Computed values

With r2SCAN meta-GGA, we obtain for a tetragonal SrScSn(100) slab (space group P4/nmm, tetragonal) (film thickness 11.9 Å) a density of states within about 0.2 eV of the Fermi energy of 1.312 states/eV per atom.

With HSE06 hybrid DFT, we obtain for triclinic TaNb2MoS8 (space group P1, triclinic) a density of states within about 0.4 eV of the Fermi energy of 0.431 states/eV per atom.

With HISS, we obtain for Sb substituting for Cu in Mg4CuO5 (space group I4/mmm) (1 in 5) a cell spin magnetic moment of 1 μ_B and a maximum site-projected spin moment of 0.190 μ_B.

With GGA-PBEsol, we obtain for monoclinic SnGe3Se3Te (space group Cm, monoclinic) (remark: doubtful: the gap is so narrow that the bands may be inverted) an electron effective mass of 0.17 m_0.